Simulation summary

compound & system & method & distance from the Nb atom to its nearest neighbour, As (charge +1) [Å] & displacement of the Nb atom from the lattice site (charge +1) [Å] & distance from the Nb atom to its nearest neighbour, As (charge 0) [Å] & displacement of the Nb atom from the lattice site (charge 0) [Å] \\
\hline
zincblende gallium arsenide & niobium dopant on a gallium site (Nb_Ga) & DD-RSH-CAM & 2.50 & 0.13 & 2.51 & 0.09 \\